Calculated properties

## TiMoS<sub>2</sub>Se<sub>2</sub> in P3m1, #156, V<sub>Mo</sub><sup>0</sup> center, 24-atom cell
HSE12 results
remark: doubtful: the cell, or its vacuum, may be too small for this result
average DOS within approximately ±0.4 eV of the Fermi level: 0.205 states/eV per atom

## Hf2ZrZnP in Cmc21
BLYP results
average DOS within approximately ±0.4 eV of the Fermi level: 0.711 states/eV per atom

## strontium copper germanide (SrCu<sub>3</sub>Ge<sub>2</sub>) in P6<sub>3</sub>/mmc, #194, Ni<sub>Cu</sub> center (7-fold site), 1 in 18
DFT-PBEsol results
average DOS within approximately ±0.4 eV of the Fermi level: 0.391 states/eV per atom

## U<sub>3</sub>Ru<sub>2</sub>RhSn<sub>3</sub> intermetallic in P-6, #174
DFT-r2SCAN results
average DOS within approximately ±0.4 eV of the Fermi level: 1.073 states/eV per atom
near-E<sub>F</sub> spin polarization: 47.99 %
highest spin moment of any atom: 2.045 Bohr magnetons

## ScNi4Au in F-43m, neutral Sc vacancy, 24-atom cell
r2SCAN+rVV10 results
average DOS within approximately ±0.4 eV of the Fermi level: 1.143 states/eV per atom

## tantalum titanium carbide (Ta<sub>6</sub>TiC<sub>7</sub>) in R-3m, #166, N<sub>C</sub> center (site 1 of 4), 14.3% N
LAK results
average DOS within approximately ±0.4 eV of the Fermi level: 0.308 states/eV per atom

## ScPdGa<sub>4</sub> intermetallic in P2<sub>1</sub>/m, #11
r2SCAN+SOC results
average DOS within approximately ±0.4 eV of the Fermi level: 0.271 states/eV per atom

## Y6Rh5Ga in Immm
HISS results
average DOS within approximately ±0.4 eV of the Fermi level: 0.422 states/eV per atom